Crystal; Space group; Theory; Result
V3Ir2Pt; Imma; r2SCAN; "n(V 3d) per atom summed over filled states 3.9; normalized first moment of the occupied V 3d projected density of states about EF -2.07 eV; n(Ir 5d) per atom summed over filled states 7.9; normalized first moment of the occupied Ir 5d projected density of states about EF -3.55 eV; n(Pt 5d) per atom summed over filled states 8.8; normalized first moment of the occupied Pt 5d projected density of states about EF -4.30 eV"
C2PSTi4; P-6m2; r2SCAN; "G-modulus 141 GPa; Young's modulus of elasticity 341 GPa; Poisson ratio (ν) 0.20; density ρ 4.62 g/cc; bulk modulus under hydrostatic loading 192 GPa; A^U 0.15"
Rb2Ac2HfS6; C2/m; r²SCAN+rVV10 shifted to the HSE06 gap; "n(0) 2.13; electronic contribution to the dielectric constant 4.55; RI at 589 nm 2.24; birefringence Δn at long wavelengths 0.141; optical birefringence at 589 nm 0.178; Abbe value 14"
AsLaPt3; P4/nmm; r2SCAN; formation energy from the elements -1.00 eV/atom
Ba8IrPd3; C222; r2SCAN; "bare plasma frequency ωpl 1.80 eV; r.m.s. Fermi speed 3.08 ×10⁵ m/s; bulk resistivity × electron mean free path 50.1 ×10⁻¹⁶ Ω m²; minimum unscreened plasma frequency 1.60 eV; maximum plasma energy ħω_p 1.96 eV; figure of merit ρλ along the optimal transport axis 42.4 ×10⁻¹⁶ Ω m²"
CeAmPo6; Amm2; r²SCAN+rVV10; "n(Ce 5d) per atom summed over filled states 2.1; normalized first moment of the occupied Ce 5d projected density of states about EF -2.36 eV; n(Ce 4f) per atom summed over filled states 1.2; normalized first moment of the occupied Ce 4f projected density of states about EF -0.37 eV; n(Am 6d) per atom summed over filled states 2.0; normalized first moment of the occupied Am 6d projected density of states about EF -3.46 eV"
ammonium tetrafluorogallate (NH4GaF4); I4/mcm; r²SCAN+rVV10; valence-band separation Ev1 − Ev2 0.00 eV
Co7Ni5; Pmm2; r2SCAN; bulk modulus B0 218 GPa
Au2LaZn; Cmcm; r2SCAN; "real part of the dielectric constant at a wavelength of 633 nm -9.1; imaginary dielectric function ε2(633 nm) 13"
MoSe2Te2W; P3m1; r²SCAN+rVV10 shifted to the HSE06 gap; "n(0) 3.71; electronic contribution to the dielectric constant 13.7; RI at 589 nm 4.67; birefringence Δn at long wavelengths 0.765; optical birefringence at 589 nm 1.336; direct absorption onset at α = 1 μm⁻¹ 1.55 eV"
Ag2F8Hg; P4/mcc; r2SCAN; valence-band separation Ev1 − Ev2 0.00 eV
InKP2Zn; C2/m; r²SCAN+rVV10; "hole effective mass along the b axis 0.23 m_0; hole effective mass along the a axis 2.5 m_0; effective hole mass along the ab-plane normal 24 m_0"
FeGa2Sc6; P-62m; r2SCAN; "electric field gradient (EFG) Vzz at iron nuclei 1.80 ×10²¹ V/m²; asymmetry parameter of the electric field gradient at Fe 0.00; electric field gradient (EFG) Vzz at gallium nuclei 9.77 ×10²¹ V/m²; asymmetry parameter of the electric field gradient at Ga 0.00; unsigned quadrupole coupling constant (QCC) of Ga 40.4 MHz; maximum gallium nuclear quadrupole resonance (NQR) frequency 20.2 MHz"
CuGaRhTa; F-43m; r2SCAN; formation energy from the elements -0.35 eV/atom
C13H19NO2; P-1; r²SCAN+rVV10; theoretical min. direct gap 3.36 eV
V7W6; R-3m; r2SCAN; "NN V–V separation 2.43 Å; NN W–W separation 2.49 Å; shortest V–W bond length 2.75 Å"
Cl6CoMnRb2; R-3m; r²SCAN+U; "valence band effective density of states Nv at 300 K 7.5e+20 per cm³; ΔE to next VB (same spin) 0.00 eV; energy separation between the spin-up and spin-down valence-band maxima 0.29 eV"
Ag2HfS6Ti2; P-31m; r²SCAN shifted to the HSE06 gap; "index of refraction at 589 nm for light polarized perpendicular to the c-axis 2.83; n (E ∥ c, λ = 589 nm) 3.44"
As2CaSn2; R-3m; r²SCAN+rVV10; (ρλ)_max (worst transport axis) 274 ×10⁻¹⁶ Ω m²
As2HfTi2; P4/mbm; r2SCAN; (ρλ)_max (worst transport axis) 27.9 ×10⁻¹⁶ Ω m²
Ca3N6Sc2Ta; C2/m; r2SCAN; "mean Bader basin volume V_Bader of Ca 11.4 Å³; mean Bader basin volume V_Bader of Sc 8.9 Å³; mean Bader basin volume V_Bader of Ta 10.2 Å³; mean Bader basin volume V_Bader of N 14.9 Å³"
NSe2; P1; r²SCAN+rVV10 shifted to the HSE06 gap; "principal refractive index at 589 nm (axis inclined 31° to c) 2.17; refractive index at 589 nm for light polarized at 12° to a 2.58; RI at 589 nm (vibration direction 3° from b) 3.12"
BaFrS4Sb; P2_1/m; r²SCAN+rVV10 shifted to the HSE06 gap; "n(0) 2.09; electronic contribution to the dielectric constant 4.36; RI at 589 nm 2.18; birefringence Δn at long wavelengths 0.056; optical birefringence at 589 nm 0.070; Abbe value 15"
Ga2GeO5; Pnnm; r²SCAN shifted to the HSE06 gap; "index of refraction for a-polarized light (589 nm) 1.77; refractive index for 589 nm light polarised parallel to the b-axis 1.78; n (E ∥ c, λ = 589 nm) 1.77"